Computed values

Crystal  Case  Theory  Remark  Quadrupole coupling C_Q of ¹⁷O [MHz]
amorphous InGaZnO4 of low density (5.53 g/cm³)  O atom (bonded to 2 In, 1 Ga and 1 Zn; 3.28 Å from the defect) at an O vacancy holding one H (charge -1; as H on metal; the missing O was bonded to 3 In and 1 Ga; nearest metals Ga at 2.0 Å, In at 2.2 Å, In at 2.3 Å, In at 2.7 Å and In at 3.0 Å)  LAK on r2SCAN geometries  such values missed their lab check; a learned potential made the glass; metals trap two of the electrons, and in HSE06 such forms are almost never as stable as charge +1  2.80